Computed values

HSEsol predicts that VAu4 (space group #12) has a volume of 16.6 Å³ per atom.
optB88-vdW predicts that ScTiNi4 (space group #216) has a density of states within about 0.2 eV of the Fermi level of 1.013 states/eV per atom.
r²SCAN predicts that YMnCo4 (space group #216) (remark: without LO-TO splitting) has a highest zone-center phonon of 308 cm⁻¹.
SevenNet-0+D3(BJ) (machine-learned potential) gives SiHF3 (space group #36) (at 3 GPa) a lowest optical phonon at the zone centre (negative if imaginary) of 27.65 cm⁻¹.